Simulation summary

Within r²SCAN+rVV10, HfPdSn(100) grown on BaSnO3(100) is found to have a work of separation (WoS) of 2.22 J/m², a minimum distance across the interface d_min of 1.91 Å and an interface dipole potential step ΔV of 0.622 eV.